ordered Sc₀.₅Al₀.₅N (space group I4₁/amd, No. 141), -4.5% biaxial strain in (110), no Poisson relaxation
functional: DFT-r2SCAN
calculated band gap: 1.06 eV

PtAg (space group R-3m), on the lattice of PtPd
functional: DFT-HSE06
calculated band gap: 0.00 eV

CaTiF5 (space group C2/c)
functional: GW (G₀W₀@r²SCAN)
calculated band gap: 4.84 eV

HfCu₃S₄ (space group P4̄3m, No. 215)
functional: HISS
calculated band gap: 0.00 eV